First-principles data

formula; space group; system; method; remark; result
Mg4SnSiO8; F-43m; Cd substituting for Mg, 1 in 8; PBEsol+D3(BJ); doubtful: it includes the strain energy of another functional's geometry; substitution energy 4.20 eV
β-indium monoselenide; P63/mmc; zinc dopant on an indium site, 1 in 16; r²SCAN+rVV10; -; substitution energy 0.80 eV
CaCuF4; I4/mcm; neutral copper-site vacancy, 24-atom cell; revPBE+D3; doubtful: the moment doesn't fit the electron count, so bands are partly filled on this k-mesh; "total magnetization of the cell 2.133 Bohr magnetons; maximum site-projected spin moment 0.907 Bohr magnetons"
thiogallate-type cadmium aluminum selenide; -; silver dopant on a cadmium site, 1 in 5; r²SCAN; -; substitution energy 2.00 eV
Cd2AsI; P3m1; sheet, 3 layers; PBE+D3(BJ); -; energy of cleavage 0.28 J/m²
IrO2; P42/mnm; neutral B interstitial, 24-atom cell; PBE; -; DOS within ~0.4 eV of E_F 0.422 states/eV per atom
Sn4As3; R-3m; (10-11) face, 10.7 Å film; PBE; doubtful; DOS within ~0.2 eV of E_F 0.364 states/eV per atom
MgNSe3; R-3; -; PBE+D3(BJ); -; average volume per atom 19.7 Å^3/atom